First-principles data

| compound | space group | system | theory | Ga Bader charge q (ground state) [e] | change in Ga Bader charge relative to the perfect crystal [e] |
|---|---|---|---|---|---|
| hexagonal gallium nitride | - | P$_{\mathrm{N}}$–V$_{\mathrm{N}}$ pair, charge +3, atom: Ga with 2 N at 1.85 Å and 1 P at 2.17 Å, 2.2 Å from the defect | r²SCAN | 1.26 | -0.35 |
| IGZO | P2/m, monoclinic | Al$_{\mathrm{Ga}}$–V$_{\mathrm{Ga}}$ pair, Ga and Zn ordered in rows, charge -3, atom: Ga with 5 O at 1.87 to 2.02 Å, 3.0 Å from the defect | r²SCAN | 1.92 | -0.01 |